We ran rev-vdW-DF2 on CH3CH2OH adsorbed on Mo(110) already carrying 4.5 N(CH3)2 adsorbates per square nanometre (simulation cell of 1.12 nm² in the surface plane) (remark: this method missed its lab check on clean surfaces; the layer rearranges into a higher form than its reference, and a lower one may exist) and found that its adsorption energy (negative if bound) is -0.32 eV.

When N on O's site next to a vacancy of Sc in cubic Sc2O3 (Ia-3) (charge +2, on the Sc site with 6 O at 2.08 to 2.16 Å, atom: N with 2 O at 1.27 to 1.28 Å, part of the defect) is calculated with r²SCAN, the Bader charge of N (ground state) is 0.61 e.

We ran PW6B95-D3(BJ)//ωB97X-D3(BJ) on the SiH(CH3)2(N(CH3)2) + SiH3CH3 product channel of the gas-phase SiH(CH3)3 + SiH3N(CH3)2 reaction (remark: not checked against measurements) and found that its activation enthalpy at 298 K (from separated reactants, singlet path) is 182.0 kJ/mol.

When [Cu(C6H5N3)(H2O)5]^2+ + C6H5N3 <=> [Cu(C6H5N3)2(H2O)4]^2+ + H2O (aqueous) (ligand, in any protonation state: benzotriazole) is calculated with ωB97M-V/SMD//B3LYP-D4 with 12 explicit outer waters (remark: this method missed its lab check; the method's mean absolute error on like measurements is 2.5 log units), the log10 of the binding constant at 25 °C is 3.5 and the standard Gibbs energy of reaction at 25 °C is -19.7 kJ/mol.

We ran B3LYP-D4/C-PCM on the second transition state in the aqueous cleavage of the Ti-N bond of Ti(OH)3-NH2 (a cluster model of the oxidised surface of a nitride of Ti) by H2O2 (keeping its O-O bond) (3 further explicit waters, etchant at 1 mol/L, a path on which the metal first binds the new group; at this point: 2 H transfers) and found that its Ti-N distance (bond to the leaving group) is 2.197 Å and its magnitude of the imaginary frequency is 971 cm-1.

We ran r²SCAN on a complex of silicon at the aluminum position and gallium at the aluminum position in corundum (Al2O3) (lowest-energy structure taken separately for each charge) (remark: not checked against measurements) and found that its relaxation volume (charge +1, Fermi level at the valence band top) is 0.4 Å³, its relaxation volume (charge +1, Fermi level at the conduction band bottom) is 8.4 Å³, its slope of the formation energy with tensile biaxial strain in the (001) plane (charge +1, Fermi level at the valence band top) is 69 meV/%, its slope of the formation energy with tensile strain under uniaxial stress along [100] (charge +1, Fermi level at the valence band top, minimum over orientations) is 21 meV/% and its slope of the formation energy with tensile strain under uniaxial stress along [100] (charge +1, Fermi level at the valence band top, maximum over orientations) is 28 meV/%.

We ran r2SCAN on HSE06 geometries on a complex of a gallium monovacancy and sulfur at the nitrogen position in wurtzite GaN (charge 0, spin 1, about C1 symmetry, nucleus: S with 3 Ga at 2.25 to 2.29 Å, part of the defect, 3.07 Å from the atom with the most spin) (remark: the isotropic part lacks core polarization) and found that its isotropic ³³S hyperfine coupling a is 16.0 MHz and its axial ³³S hyperfine coupling b (A∥ = a + 2b) is 2.17 MHz.

When a single Zn atom adsorbed on clean AlN(10-10) is calculated with transition-state theory on PBEsol with r2SCAN+rVV10's prefactor (remark: the same calculation in r2SCAN+rVV10 missed its lab check on barriers), the rate per path of hopping in the easiest direction (25 °C) is 2.8e+06 s⁻¹, the rate per path of hopping in the easiest direction (100 °C) is 5.1e+07 s⁻¹, the rate per path of hopping in the easiest direction (250 °C) is 1.4e+09 s⁻¹ and the rate per path of hopping in the easiest direction (400 °C) is 9.2e+09 s⁻¹.

When an orthorhombic (Pca2_1) Hf0.5Zr0.5O2(001) ferroelectric capacitor with Ti-terminated TiN(111) electrodes at zero bias (8 cation planes thick, ordered alloy, rock-salt TiN strained to fit the film, single domain, polarization counted from cubic fluorite, with Sn in place of all the outermost cations at its top interface) is calculated with PBEsol on r2SCAN+rVV10 geometries (remark: not checked against measurements; an interface reacted), the difference between the polarities in the two interfaces' mean electron barrier (polarized up minus down) is -0.21 eV and the energy difference between the polarities (polarized up minus down) is -1.02 J/m².

When a single W adatom on Cu(100) with 0.25 ML Zn substituted into the top layer is calculated with r2SCAN+rVV10 (remark: the adatom is metastable, as it's lower once it enters or rearranges the surface; functionals disagree on its spin; the added element's arrangement is assumed), the distance to the nearest Cu atom (at its lowest site) is 2.48 Å, the height above the clean surface's outermost atom (at its lowest site) is 1.73 Å, the Bader charge (at its lowest site) is 0.20 e and the magnitude of its Hirshfeld spin moment (at its lowest site) is 3.38 μB.

When a C atom (in C2H5Zn; bonded to 2 H, C and Zn) of the adsorbed product of the step ZnEt2 → ZnEt* + Et* on clean (111) surface of nickel (at a coverage of 1.20/nm²) is calculated with r2SCAN ΔSCF on r2SCAN+rVV10 geometries (remark: not checked against measurements; the product may have lower forms), the core-level C 1s binding-energy shift (relative to C bonded to 2 H, C and Zn in gaseous ZnEt2, after adding the adsorbate-free surface's work function) is -1.39 eV, the initial-state part of the C 1s shift (relative to C bonded to 2 H, C and Zn in gaseous ZnEt2, after adding the adsorbate-free surface's work function) is 0.81 eV and the final-state (screening) part of the C 1s shift (relative to C bonded to 2 H, C and Zn in gaseous ZnEt2, after adding the adsorbate-free surface's work function) is -2.20 eV.

We ran r²SCAN on an O atom (bonded to 4 In; 2.47 Å from the defect) at an O vacancy with one H 2.3 Å away (charge -1; as H on metal; the missing O was bonded to 3 In; the metals nearest to the vacant site are In at 1.3 Å, In at 2.0 Å, In at 2.5 Å, In at 3.7 Å and In at 3.8 Å) in amorphous In-Ga mixed oxide with a molar In-to-Ga ratio of 3:1 (remark: such values missed their lab check; a learned potential made the glass; the structure isn't a minimum in HSE06; it may ionize in a larger cell; metals trap two of the electrons, and in HSE06 such forms are almost never as stable as charge +1) and found that its quadrupole coupling C_Q of ¹⁷O is 2.53 MHz and its field-gradient asymmetry η is 0.42.